Simulation summary

Crystal; Symmetry; System; Functional; Remark; Result
β-Ga2O3(100) slab in vacuum (6 cation layers, bulk space group C2/m); -; hkl for a 12.2 × 3.0 × 5.8 Å cell, 2×1 in-plane cell, +1 NH3 per face per 35 Å²; r2SCAN+rVV10; not checked against measurements; "surface stress along the 6.08 Å cell edge (tensile positive) 2.07 N/m; surface stress ⊥ 6.08 Å cell edge (+ tensile, − compressive) 1.71 N/m; magnitude of the shear component of the surface stress along the 6.08 Å axis 0.00 N/m"
Si-Si bond cleavage in Si(SiH3)2(OH)-SiH3 (a cluster model of silicon) by OH⁻ in aqueous solution; -; associative pathway, 3 additional explicit waters, etchant concentration 1 mol/L; ωB97M-V/SMD//B3LYP-D4; "this method missed its lab check; the change with temperature is unreliable"; "ΔG‡ at 80 °C (maximum rise in G from the reactants or any prior minimum) 50.5 kJ mol⁻¹; lg(k/s⁻¹) per bond from Eyring theory at 80 °C and c(etchant) = 1 mol/L 5.4"
fcc Rh(111) under a thin melt-quenched Ru layer; -; layer of 32 atoms per nm², mean of 2 samples, 100 Å² surface cell; PBEsol + Boltzmann transport; "the same calculation in r2SCAN missed its lab check; a learned potential made the layer; so thin a layer can crystallize, which makes the result depend on the cell"; "diffuse scattering fraction 1 - p (0 for specular scattering) 0.574; slope of film resistivity versus inverse thickness per surface, thick-film limit 3.00 μΩ cm nm"
isolated neutral N–Cr atom pair; -; lowest-energy state found, classical scattering from the repulsive branch, as a function of c.m. collision energy; scalar-relativistic ωB97M-V; not checked against measurements; "momentum-transport cross section for collisions at 100 eV 1.87 Å²; momentum-transport cross section for collisions at 300 eV 1.13 Å²; momentum-transport cross section for collisions at 1000 eV 0.535 Å²; momentum-transport cross section for collisions at 3000 eV 0.219 Å²"
Ga-substituted Al0.83Sc0.17N in the layered hexagonal phase, kept flat, with Ga at 33.3% cation-site occupancy; -; unstressed, disorder represented by a single Al24Ga16Sc8N48 quasirandom cell; HSE06 on r2SCAN+rVV10 geometries; not checked against measurements; energy above the wurtzite phase 250.3 meV per formula unit
Pca2₁ Hf0.5Zr0.5O2 with Y on 12.5% and Ta on 12.5% of the cation sites; -; fully relaxed, one Hf12Zr12Y4Ta4O64 SQS, uniform shift-across (SA) switching path through Pbcm, O passing through the cation planes; r2SCAN+rVV10; not checked against measurements; "polarisation switching barrier 136.1 meV per formula unit; ΔE(reversed − initial), same dopant site occupancy 0.1 meV per formula unit; half the switched polarization along c 67.5 μC/cm2"
amorphous In-Zn oxide (In:Zn = 5:1); -; In atom (bonded to 5 O at 2.08 to 2.25 Å), defect-free, quenched sample 1; r2SCAN with semicore states; "such values missed their lab check, which had only other elements; a learned potential made the glass; the sign means little, as η is near 1"; indium-115 quadrupolar coupling C_Q 146 MHz
wurtzite-type GaN with boron substituted on 12.5% of the cation sites; -; stress-free, Ga42B6N48 SQS supercell, one configuration, monodomain; HSE06 hybrid DFT; the same calculation in r2SCAN+rVV10 missed its lab check; "31 component of the piezoelectric strain tensor d -0.8 pm/V; 15 component of the piezoelectric strain tensor d -1.8 pm/V"
amorphous Si3N4 with 4.3 NH2 and 4.3 NH per nm²; -; "surface Si atom (bonded to 3 N, and to N of the adsorbate; 1.3 Å below the adsorbate-free surface's top heavy atom) beside intact adsorbed Ti(NMe2)4, coverage 0.86 per nm²"; HSE06 ΔSCF on r2SCAN+rVV10 geometries; "its lab check passed, but had no case like this; one small patch, and a learned potential made the glass; the surface is metastable, as it has a lower form; partly dissociated, with a bond stretched by over 18%; a bond of the surface opens"; "Si 2p3/2 binding energy (referenced to the vacuum level of the adsorbate-free surface, calibrated to one measured line) 106.06 eV; ΔEB(Si 2p3/2) relative to the substrate line 0.79 eV"
pristine am-InGaZnO4 surface; -; "F atom (in CF; bonded to C) of reacted CF2 (split into CF (on Ga and O) and F (on Ga and Zn)), surface concentration Γ = 0.86 nm⁻²"; r2SCAN on r2SCAN+rVV10 geometries; "one small patch, and a learned potential made the glass; other products may be lower"; Bader charge on F in the ground state -0.65 e
titanium silicide (TiSi); Pnma; point defect V_Ti; PBEsol + defect scattering theory; "not checked against measurements; only the initial slope, as a whole at.% may add far less"; isotropic average of the dilute-limit defect resistivity per at.% 105 μΩ cm per at.%
Si/Ti-terminated C54-TiSi2(131) with one Ti atom at 2.8 Å depth replaced by B; -; indexed with a < b < c, B off-site after relaxation; r2SCAN+rVV10 on rescaled rev-vdW-DF2 geometries; "the same calculation in rev-vdW-DF2 missed its lab check on pure metals; a host atom moved far off its site; metastable, as the impurity lies lower away from the site; reference state: metastable, as the impurity lies lower away from the site"; E_segr from a like site at 4.6 Å depth to this site (negative if exothermic) -0.66 eV